Computed values

Q: What does r2SCAN give for tetragonal Cl5 Li2 Tl1 (I4mm)?
A: The formation enthalpy is -1.4 eV per atom.

Q: What does HSE06 give for orthorhombic Bi1 Na2 Rb1 (Cmcm) (remark: doubtful: it includes the strain energy of another functional's geometry)?
A: The formation enthalpy is -0.4 eV per atom.

Q: What does r2SCAN give for Sn3C4 (C2/m)?
A: The formation enthalpy is 1.0 eV per atom.

Task: estimate the WC result for Sr2SO (Pmma).
Answer: formation enthalpy -2.5 eV per atom

Task: estimate the r2SCAN result for trigonal Al2 Co7 (P-3m1) (spin-polarized, FM) (remark: doubtful: it includes the strain energy of another functional's geometry).
Answer: formation enthalpy -0.2 eV per atom

Q: What does HSE06 give for TiCo6Al5 (Cmmm)?
A: The formation enthalpy is -0.4 eV per atom.

Task: estimate the r2SCAN result for tetragonal Ag2 Au1 Sb1 Te4 (I-42m).
Answer: formation enthalpy 0.0 eV per atom

Q: What does r2SCAN give for trigonal Ca1 Li2 Pb2 Y1 (P-3m1)?
A: The formation enthalpy is -0.6 eV per atom.

Q: What does PET-OMat-S (machine-learned potential) give for niobium indium carbide MAX phase?
A: The formation enthalpy is -0.4 eV per atom.

Task: estimate the PBEsol result for MgZn3Hf4N8 (C2).
Answer: formation enthalpy -1.1 eV per atom

Q: What does HSE06 give for tetragonal Rh1 Ru1 Ti4 (P4/mmm) (remark: doubtful: it includes the strain energy of another functional's geometry)?
A: The formation enthalpy is -0.7 eV per atom.

Q: What does MACE-MPA-0 (machine-learned potential) give for trigonal Mn1 Ni2 (P-3m1) (remark: not the ground state)?
A: The formation enthalpy is 0.0 eV per atom.

Q: What does SOGGA give for Al4C2SSe (I-4)?
A: The formation enthalpy is -0.4 eV per atom.

Task: estimate the PET-MAD-S 1.6 (machine-learned potential) result for trigonal Hg2 Mg2 S1 Se3 (P3m1).
Answer: formation enthalpy -0.9 eV per atom

Task: estimate the r2SCAN result for tetragonal Cl3 Rb1 Sr1 (P4/mbm).
Answer: formation enthalpy -2.6 eV per atom

Q: What does r2SCAN give for orthorhombic N2 Nb1 O6 Sr4 Ta1 (Amm2)?
A: The formation enthalpy is -2.8 eV per atom.